Computed values

| Compound | Symmetry | System | Theory | Remark | W–C stretching force constant for the 4 nearest C neighbors [eV/Å²] |
|---|---|---|---|---|---|
| 3C-carborundum | F-43m | W-for-Si substitution, net charge: +1, unpaired electrons: 1 | r²SCAN | the force constants are rough | 16.1 |